Computed values

Calculations on zinc monoxide (ZnO) (+1.5% biaxial strain in the (0001) plane) with DFT-PBEsol yield a strain along the (0001) plane normal of -1.587 %.
Calculations on kotulskite (palladium monotelluride) (-1.5% biaxial strain in the (0001) plane) with DFT-PBEsol yield a strain along the (0001) plane normal of 1.634 %.
Calculations on α-Ta2C in P-3m1 (-1.2% biaxial strain in the (0001) plane) with DFT-PBEsol yield a strain along the (0001) plane normal of 0.707 %.
Calculations on trigonal ordered Sc0.5In0.5N in P3m1, trigonal (+1.2% biaxial strain in the (0001) plane) with DFT-PBEsol yield a strain along the (0001) plane normal of -1.768 %.
With DFT-PBEsol, we obtain for rhombohedral ordered Mg0.5Zn0.5Se in R-3m, rhombohedral (+2% biaxial strain in the (0001) plane) a strain along the (0001) plane normal of -1.308 %.
Calculations on rhombohedral ordered Mg0.5Zn0.5O in R3m, rhombohedral (-0.75% biaxial strain in the (0001) plane) with DFT-PBEsol yield a strain along the (0001) plane normal of 0.572 %.
Calculations on α-tungsten monocarbide (+3% biaxial strain in the (0001) plane) with DFT-PBEsol yield a strain along the (0001) plane normal of -1.076 %.
Calculations on AlH3 in R-3c (+1.5% biaxial strain in the (0001) plane) with DFT-PBEsol yield a strain along the (0001) plane normal of -0.464 %.
Calculations on trigonal ordered In0.5Ga0.5N in P3m1, trigonal (+2.4% biaxial strain in the (0001) plane) with DFT-PBEsol yield a strain along the (0001) plane normal of -1.472 %.
Calculations on trigonal AlGa2N3 in P3m1, trigonal (-1% biaxial strain in the (0001) plane) with DFT-PBEsol yield a strain along the (0001) plane normal of 0.425 %.
Calculations on layered hexagonal MgMoN2 (+1% biaxial strain in the (0001) plane) with DFT-PBEsol yield a strain along the (0001) plane normal of -0.340 %.